With r2SCAN, we obtain for NbCo4Al5 (space group P4/mmm) an unscreened plasma frequency of 3.53 eV, an rms Fermi velocity ⟨v_F²⟩^(1/2) of 4.25 ×10⁵ m/s, an electrical resistivity times electron MFP of 18.7 ×10⁻¹⁶ Ω m², a min. plasma freq. of 3.28 eV, a plasma frequency along the direction where it is highest of 3.65 eV and a ρλ product along the best axis of 18.5 ×10⁻¹⁶ Ω m².
Calculations on Hf2Fe3Co (space group R-3m) with r2SCAN yield an unscreened plasma frequency of 3.92 eV, an rms Fermi velocity ⟨v_F²⟩^(1/2) of 3.97 ×10⁵ m/s, an electrical resistivity times electron MFP of 13.2 ×10⁻¹⁶ Ω m², a min. plasma freq. of 3.88 eV, a plasma frequency along the direction where it is highest of 4.01 eV and a ρλ product along the best axis of 12.7 ×10⁻¹⁶ Ω m².